formula  symmetry  system  method  remark  result
gaseous CF3OCF3  -  name: bis(trifluoromethyl) ether  binary-encounter-Bethe (BEB) theory on G0W0 levels//ωB97X-D3(BJ)  this method missed its lab check  maximum total ionisation cross section by electron impact 10.9 Å²
ligand-transfer intermediate in the gas-phase reaction ReCl$_5$ + Al(CH$_3$)$_3$ → Re(CH$_3$)Cl$_4$ + Al(CH$_3$)$_2$Cl  -  triplet, both the breaking and the forming bonds present  r2SCAN-D4//ωB97X-D3(BJ)  not checked against measurements; strong spin-orbit coupling is left out  298 K enthalpy referenced to the isolated reactants -99.2 kJ/mol
bare W(110)  -  reaction OH* → O* + H* (ligand's decomposition on a metal; following H2O → OH* + H), 1.13 nm² cell  rev-vdW-DF2//r2SCAN+rVV10  not checked against measurements  E$_a$ 0.55 eV; reverse activation energy 1.77 eV
amorphous In-Ga-Zn oxide (In:Ga:Zn = 2:1:2)  -  Ga atom (bonded to 4 O; to 5 O without the defect; 2.21 Å from the defect) at an O vacancy (charge 0; the missing O was bonded to 2 In and 2 Ga; nearest metals In at 1.9 Å, Ga at 2.1 Å, Ga at 2.2 Å, In at 2.4 Å and Zn at 2.9 Å)  DFT-r2SCAN  such values missed their lab check; a learned potential made the glass; it may ionize in a larger cell; the sign means little, as η is near 1  C_Q(⁷¹Ga) 15.7 MHz; η (EFG) 0.96
β-Si$_3$N$_4$  P6$_3$/m  Ta in an interstitial position (Ta$_{\mathrm{i}}$), total magnetic moment 1 μB for q = 0 and 0 μB for q = -1, metastable configuration at q = -1  HISS + one-dimensional multiphonon theory with HSE06 coupling  one charge is never the lowest (negative U); other routes probably dominate; such values missed their lab check badly, and real capture can be far faster  electron-capture cross section of the 0 charge state at 300 K, direct multiphonon process 3.1e-19 cm²
In$_2$O$_3$ in the amorphous state  -  In atom (bonded to 6 O at 2.10 to 2.35 Å), non-defective cell, melt-quench realization 6  r2SCAN with semicore states  such values missed their lab check, which had only other elements; a learned potential made the glass  C_Q(¹¹⁵In) 173 MHz
clean Cu(111)  -  Co atom (in C4CoO4; bonded to 4 C, and to 3 Cu of the surface; one of 2 alike) of reacted Co2(CO)8 (split into 2 × C4CoO4 (on Cu)), 1.14 nm⁻² coverage  r2SCAN ΔSCF on r2SCAN+rVV10 geometries  its lab check passed, but had no case like this; its calibration, in a metal, may not carry over; other products may be lower; less sure for a transition metal in a compound  Co 2p3/2 binding energy (referenced to the Fermi level, calibrated to one measured line) 779.85 eV
an In dangling bond (backed by two P and one O) with added OH near the interface of Al2O3 on In-terminated InP(001)  -  0.3 Å into the InP from interface 2, the lower cation-terminated (001) face of InP against Al2O3  HISS  one site in one model; shallow levels aren't counted; a lower structure may be missing; the passivant also bonds to other atoms  q (E$_{VBM}$ ≤ E$_F$ ≤ E$_{CBM}$, InP) 0.00 e
otherwise clean GaN(10-10)  -  reaction SiH4(g) + NH2* → NH(SiH3)* + H2(g) (exchange with a surface group; the molecule's Si atom gives one of its own H atoms to the leaving group, and takes the surface's) at a surface Ga atom, a neighbouring N bears H, 1.32 nm² cell  RPBE//r2SCAN+rVV10  not checked against measurements; a higher saddle may lie on the way; the reference surface relaxed to a lower form; the saddle covers only a later part of the step; the surface rearranged as it relaxed  reaction barrier referenced to the starting point of the path 2.36 eV; saddle-point energy relative to the separated reactants 1.07 eV
vacant Ge site near the boundary between Al$_2$O$_3$ and a Ge(001) substrate  -  in Ge, 4.7 Å from interface 1 (upper Ge(001) face in contact with Al$_2$O$_3$), site coordinated by 4 Ge  DFT-r2SCAN  one site in one model; one charge is only metastable; not converged with the cell's size; the same calculation in HSE06 missed its lab check  E$_t$ − E$_v$ (0/-1), Ge -0.09 eV; E$_t$ − E$_v$ (0/-2), Ge -0.18 eV; E$_t$ − E$_v$ (-1/-2), Ge -0.26 eV; E$_t$ − E$_v$ (-2/-3), Ge 0.41 eV
product complex for the gas-phase ligand-exchange reaction InF$_3$ + SiH$_2$Cl$_2$ → InHF$_2$ + SiHCl$_2$F  -  spin multiplicity 1  ωB97X-D3(BJ)  -  Si-F internuclear distance for the bond formed in going from reactants to products 1.63 angstrom; MBO of the Si–F bond that forms in the reaction 0.92
aqueous cleavage of the Ga-O bond of Ga(OH)2(H2O)-OZn(OH)(H2O)2 (a cluster model of an oxide of In, Ga, Zn or Sn, such as IGZO or ITO) by oxalic acid  -  3 extra explicit H2O, [etchant] = 1 M, incoming ligand coordinates to the metal first  ωB97M-V/C-PCM//B3LYP-D4  this method missed its lab check; no saddle was found, so a constrained structure stands in for it; in ωB97M-V/SMD it lies below a neighboring minimum, so is no barrier from that side; includes the metal's uptake of water; the metal may hold too few waters; forms with a further bridge, which can be much lower, were left out  G(TS2) − ΣG(isolated reactants) for the Ga–O bond-forming step at 25 °C -65.0 kJ/mol